First-principles data

According to r2SCAN+rVV10, the etch step (*O)(*Si)(*SiH)SiH + F2(g) → (*O)(*Si)SiHF + *SiHF (F2 breaking the Si-Si dimer bond; O inserted in one of its back bonds) on (2×1) Si(100) with H on every dimer atom, one each (1.18 nm² cell) has a length of the new Si-F bond in the product (shorter of two) of 1.59 Å and a length of the new Si-F bond in the product (longer of two) of 1.61 Å.
According to LAK on r2SCAN geometries, an In atom (bonded to 5 O at 2.05 to 2.17 Å) in amorphous oxide with a metal composition of In:Ga:Zn = 2:1:2 (defect-free, quenched sample 3) (remark: such values missed their lab check, which had only other elements; a learned potential made the glass; the sign means little, as η is near 1) has a quadrupole coupling C_Q of ¹¹⁵In of -124 MHz.